Computed values

HISS + one-dimensional multiphonon theory with HSE06 coupling gives Fe on Ga's site next to interstitial F in wurtzite GaN (space group P63mc) (net spin 4 μB at charge 0 and 5 μB at charge -1) (remark: the same atoms are lower as another defect; from an extrapolated curve; near or past the s-wave limit, so it only shows fast capture; such values missed their lab check badly, and real capture can be far faster) a direct multiphonon capture cross-section at 300 K (hole capture at charge -1) of 1e-13 cm². r2SCAN+rVV10//rev-vdW-DF2 predicts that CH3CH(CH3)NCHCHNC(CH3)CH3(ads) → CH3CH(CH3)NCHCHNC(CH2)CH3(ads) + H(ads) on NiSi(010) (Ni/Si termination, b < a < c) (remark: not checked against measurements) has a reaction energy (each species adsorbed separately) of -0.39 eV. HSE06 ΔSCF on r2SCAN+rVV10 geometries predicts that a C atom (in C6H18HfN3; bonded to 3 H and N; one of 6 alike) of the adsorbed product of the step O-H* + Hf(NMe2)4 → O-Hf(NMe2)3* + HNMe2 on hydroxylated h-La2O3(0001) with 10.0 OH nm⁻² (0.83 nm⁻² coverage) (remark: not checked against measurements; one of several forms of this termination; the surface is metastable, as it has a lower form; the product may have lower forms; a little less sure, as it converged slowly) has a core-level C 1s binding-energy shift (relative to C bonded to 3 H and N in gaseous Hf(NMe2)4, a mean over 8 such atoms) of -1.99 eV. HSE06 predicts that Pb on Ti's site in rutile TiO2 (space group P42/mnm) has a distance from the Pb atom to its nearest neighbour, O (charge 0) of 2.10 Å, a displacement of the Pb atom from the lattice site (charge 0) of 0.00 Å, a distance from the Pb atom to its nearest neighbour, O (charge -2) of 2.25 Å and a displacement of the Pb atom from the lattice site (charge -2) of 0.00 Å. optB88-vdW//rev-vdW-DF2 gives the reaction Si2H6* → SiH3SiH2* + H* on Si-terminated C54-TiSi2(111) precovered with 3.9 (Cp) per nm² (cell cross-section 1.82 nm^2) (remark: the same calculation in rev-vdW-DF2 missed its lab check on clean surfaces' barriers; the layer has a lower arrangement that the search missed; the saddle has no imaginary mode on a rigid slab; getting through the layer probably has a higher barrier) an activation barrier from the adsorbed reactant of 0.92 eV and an energy of the transition state relative to the gas-phase reactant of 0.45 eV. RPBE//rev-vdW-DF2 predicts that the reaction Rh(acac)3* → Rh(CH3C(O)CHC(CH2)O)(acac)2* + H* on Rh(111) predosed with 15.9 Zn per nm² (1.57 nm² cell, acac: acetylacetonate) has an energy of the transition state relative to the gas-phase reactant of 3.55 eV. r²SCAN predicts that a freestanding 1.25-nm-diameter nanowire oriented along the [0001] direction of Al3Pd2 (space group P-3m1, trigonal) (40 atoms per unit cell, composition Al24Pd16, T = 300 K, transport along the wire axis) (remark: not checked against measurements) has a ballistic conductance (Fermi level shifted by -0.2 eV) of 8.67 G₀, a ballistic conductance (Fermi level shifted by -0.1 eV) of 8.29 G₀, a ballistic conductance (Fermi level shifted by +0.1 eV) of 8.03 G₀ and a ballistic conductance (Fermi level shifted by +0.2 eV) of 9.43 G₀. r2SCAN molecular dynamics predicts that the recoil ejection of GeCl from the surface of Si0.5Ge0.5(100) (2×1), H-capped on every dimer atom, with 6.5 nm⁻² of the H exchanged for Cl (T = 0 K, supercell area 1.22 nm², one trajectory following a 7.902 eV outward normal recoil of the whole GeCl species, with its Ge atom 2.09 Å deeper than the topmost atom and 3 Ge–Si bonds to the surface) has a rise of the GeCl (at 163.43 fs) of 3.50 Å and a rise of the GeCl (at 211.13 fs) of 4.01 Å. ωB97M-V//ωB97X-D3(BJ) predicts that the gas-phase ligand-exchange reaction SiBr4 + SiCl4 → SiBr3Cl + SiBrCl3 (remark: not checked against measurements) has an activation enthalpy at 298 K (from separated reactants, singlet path) of 213.7 kJ/mol. PBEsol gives the band of the Si-H stretch of SiH2 bonded to two O (the lower in wavenumber of 2 such; one mode per cell) at the reacting site after the step O-H* + O-SiH2(NHtBu)* → (O)2SiH2* + tBuNH2 (earlier: SiH2(NHtBu)2 binds at O-H and loses NHtBu as tBuNH2) on amorphous InGaZnO4 with 6.9 OH per nm² (1.2 nm² cell) (remark: one small patch, and a learned potential made the glass; the product may have lower forms) a mean length of the stretching bonds of 1.515 Å. RPBE ΔSCF on r2SCAN+rVV10 geometries gives a C atom (in CH3; bonded to 3 H, and to 3 Cu of the surface) of the adsorbed product of the step AlMe2(OiPr) → AlMe(OiPr)* + Me* on bare Cu(111) (coverage 1.14 per nm²) (remark: not checked against measurements; the product may have lower forms) a core-level C 1s binding-energy shift (relative to C bonded to 3 H and Al in gaseous AlMe2(OiPr), after adding the adsorbate-free surface's work function) of -1.18 eV. scalar-relativistic r2SCAN gives a neutral La atom interacting with a neutral Pb atom in vacuum (lowest electronic state found, unrestricted calculation) a net number of unpaired spins (1.8 Å apart) of 1, a net number of unpaired spins (2 Å apart) of 1, a net number of unpaired spins (2.2 Å apart) of 1, a net number of unpaired spins (2.4 Å apart) of 1 and a net number of unpaired spins (2.6 Å apart) of 1. r2SCAN+rVV10 on r2SCAN geometries predicts that interstitially incorporated Ni in amorphous Al2SiO5 (charge state q = +2, electron chemical potential at midgap, average over the cells' most stable sites) (remark: not checked against measurements; a learned potential made the glass) has a solution energy (against bulk Ni) of 1.73 eV and a solution energy (against a free Ni atom) of -3.12 eV. binary-encounter-Bethe (BEB) theory on G0W0 levels//ωB97X-D3(BJ) predicts that gaseous ZrH3Cl (name: chlorotrihydridozirconium) (remark: not checked against measurements) has a peak total electron-impact ionization cross section of 9.64 Å² and an electron energy at the peak of the ionization cross section of 65 eV. r²SCAN gives the Ga-vacancy pair (GaAl–VO) in α-aluminum(III) oxide (M_tot = 0 μ_B at q = 0, M_tot = 1 μ_B at q = -1) (remark: such energies were too low in their lab check) a vertical photoionization energy (electron release from charge -1) of 2.41 eV and a vertical emission energy if radiative (hole capture at charge -1) of 4.74 eV. rev-vdW-DF2 predicts that Zr(N(CH3)2)4 adsorbed on Al-terminated D023-ZrAl3(110) has a zero-point energy change on adsorption of 0.15 eV, a net Bader charge on the adsorbate of -0.75 e, a work function change on adsorption (one adsorbate per 2.45 nm²) of -0.56 eV and a highest harmonic wavenumber of the adsorbate of 3012 cm-1. r2SCAN+rVV10 on r2SCAN geometries predicts that an extra Ag atom in amorphous InGaZnO4 (charge +2, mean over cells) (remark: not checked against measurements; a learned potential made the glass) has a barrier to migrate 10 Å from its lowest site of 2.35 eV. rev-vdW-DF2//r2SCAN+rVV10 predicts that the etch step (*Si)2(*SiBr)SiBr + MeOH(g) → (*Si)2(*SiBr)Si(OCH3) + HBr(g) (MeOH replacing Br) on Br-terminated Si(100)-(2×1) (one Br per dimer atom) (supercell cross-section 1.18 nm²) (remark: r2SCAN+rVV10 missed its lab check on barriers) has an activation barrier (from the adsorbed state) of 0.84 eV, a transition-state energy (relative to the separated reactants) of 0.63 eV, a reverse barrier (from the adsorbed products) of 0.72 eV and an overall barrier (largest rise from any state to a later one, desorption included) of 0.84 eV. r2SCAN on HSE06 geometries gives a vacancy of O next to a vacancy of Si in ZrSiO4 (space group I41/amd) (charge -3, spin 1/2, about Cs symmetry, nucleus: Zr with 7 O at 2.00 to 2.36 Å, 3.71 Å from the atom with the most spin) (remark: hardly checked against measurements for such a metal; the orbital term is left out, and may be large; the isotropic part lacks core polarization; in a test radical the isotropic part was over 25% off the all-electron value) an axial ⁹¹Zr hyperfine coupling b (A∥ = a + 2b) of -7.84 MHz. r²SCAN predicts that 4H-SiC (P63mc) doped with 3.8×10²⁰ cm⁻³ N (0.781% of the Si sublattice) (periodic array of neutral dopants, site beside 4 C (quasi-cubic), at the undoped r2SCAN lattice, site symmetry m) (remark: not checked against measurements; another form is close in energy, and other methods may prefer it) has a mean linear lattice strain if the cell were freed of -0.068 %, a lattice strain along c if the cell were freed of -0.127 %, a lattice strain perpendicular to c if the cell were freed of -0.039 %, a linear lattice strain per dopant density of -1.81 Å³ and a calculated change in the band gap from the dopants' lattice strain alone of 0.004 eV. ωB97M-V//ωB97X-D3(BJ) gives the gas-phase protolysis Rh(EtCp)(cod) + N2H4 → Rh(NH2NH)(cod) + EtCpH (EtCpH: 1-ethylcyclopentadiene, cod: 1,5-cyclooctadiene) a Eckart tunneling factor at the highest transition state (100 °C) of 1, a Eckart tunneling factor at the highest transition state (200 °C) of 1, a Eckart tunneling factor at the highest transition state (300 °C) of 1 and a Eckart tunneling factor at the highest transition state (400 °C) of 1. LDA predicts that wurtzite AlN co-doped with In (16.7% of cation sites) and La (16.7% of cation sites) (stress-free, Al32In8La8N48 SQS supercell, one configuration) (remark: the same calculation in r2SCAN+rVV10 missed its lab check) has an optical permittivity perpendicular to c of 6.02 and an optical permittivity along c of 6.12. ωB97M(2) with measured sublimation enthalpies and rev-vdW-DF2's formation energy of the solid gives the overall reaction 3 Ni(CO)4(g) + 1 Al(CH3)3(g) ⟶ Ni3Al(s) + 12 CO(g) + 3 CH3(g) (remark: the same calculation in ωB97M-V missed its lab check) a reaction enthalpy at 298 K of 15.58 eV. r²SCAN gives interstitial F in amorphous In-Ga-O with an In/Ga atomic ratio of 1/1 (site where it relaxes to a fluoride ion in the -1 charge state, d(F–In) = 2.18, 2.23, 2.28 Å, EF = EC, μ_F = ½E(F2)) (remark: a learned potential made the glass; not checked against measurements; one site in one model) a formation energy (charge -1) of -2.94 eV. LAK with a full core hole on r2SCAN geometries gives an O atom (neighbours Ga at 1.82 Å (which has 4 O), Zn at 2.00 Å (4 O), In at 2.12 Å (6 O)) in amorphous In-Ga-Zn-O (In:Ga:Zn = 1:4:1) (quenched, defect-free, sample ID 6, 1 eV broadening applied, energy calibrant: measured ZnO peak) (remark: such values missed their lab check; a learned potential made the glass) an onset of the O K-edge absorption (where the cross-section reaches 0.25 Mb) of 531.50 eV, a centroid of the O K-edge absorption (over 528 to 548 eV) of 538.52 eV, a peak energy of the O K-edge absorption (1st of 3 peaks) of 534.1 eV, a peak energy of the O K-edge absorption (2nd of 3 peaks) of 538.0 eV and a peak energy of the O K-edge absorption (3rd of 3 peaks) of 545.3 eV. rev-vdW-DF2 gives the band of the O-H stretch of hydrogen-bonded OH bonded to two Zr (the lower in wavenumber of 2 such; one mode per cell) at the reacting site after the step O-H* + SiMe3(NMe2) → O-SiMe3* + HNMe2 on hydroxylated (001) surface of monoclinic ZrO2 with 7.5 bridging OH groups per nm² (supercell cross-section 1.1 nm²) (remark: the product may have lower forms) a mean length of the stretching bonds of 0.998 Å. PBEsol ΔSCF on r2SCAN geometries predicts that the F-Si pair (FO–SiY) in cubic yttrium sesquioxide (charge 0, on the Y site with 6 O at 2.25 to 2.33 Å, atom: O with 1 Si at 1.71 Å and 3 Y at 2.42 to 2.52 Å, 1.7 Å from the defect) (remark: such values missed their lab check) has a core-level O 1s binding-energy shift (relative to the perfect crystal) of 0.82 eV. PBEsol + defect scattering theory predicts that a single additional Al atom in ruthenium monoaluminide (RuAl) (space group Pm-3m, cubic) (on a Ru site, having kicked out the Ru atom) (remark: not checked against measurements; may not be converged with the cell's size; less reliable, as a host atom has left its site; may depend on the cell's size) has a residual resistivity in the dilute limit of 21.3 μΩ cm per at.%. r²SCAN predicts that an O atom (bonded to 2 Ga and 1 Zn; 3.58 Å from the defect) at interstitial H (charge -1; as a hydroxyl; nearest metals Ga at 2.3 Å, Ga at 2.5 Å, Ga at 2.6 Å, Zn at 2.7 Å and Ga at 2.9 Å) in amorphous Ga-Zn oxide (Ga:Zn = 5:1) (remark: not checked against measurements; a learned potential made the glass; metals trap two of the electrons; without the cell's charged background, about 0.2 eV higher per unit of positive charge; with the core hole its sign may differ) has an initial-state O 1s binding-energy shift (relative to its element's mean in the defect-free film) of -0.30 eV and an initial-state O 1s binding-energy shift (relative to the same atom without the defect) of -0.34 eV. r2SCAN on HSE06 geometries gives N on O's site next to N on O's site in HfO2 (space group Pca21) (charge -1, spin 1/2, on the O site with 3 Hf at a mean 2.10 Å and the O site with 4 Hf at a mean 2.18 Å, about C1 symmetry) (remark: this charge is never the stable one; the electron may be partly the host's own) a net spin on all the Hf atoms of -0.01 electrons, a net spin on all the N atoms of 0.86 electrons and a net spin on all the O atoms of 0.15 electrons. HSE06 on r2SCAN geometries predicts that an O atom (bonded to 2 In and 1 Zn; 3.07 Å from the defect) at interstitial H (charge -1; as H on metal; nearest metals In at 1.9 Å, In at 2.2 Å, Ga at 2.9 Å, Zn at 2.9 Å and In at 3.1 Å) in amorphous In-Ga-Zn-O (In:Ga:Zn = 10:1:1) (remark: such values missed their lab check; a learned potential made the glass; usually not the lowest form at this charge) has a quadrupole coupling C_Q of ¹⁷O of 4.58 MHz. r2SCAN+rVV10//rev-vdW-DF2 predicts that Ir(cod)* + O* ⟶ Ir(cyclo[CH2CH2CHCHCH2CHCHCH])* + OH* over iridium(100) (cod: 1,5-cyclooctadiene) (remark: this method puts whole depositions too far uphill) has a reaction energy (each species adsorbed separately) of -0.21 eV.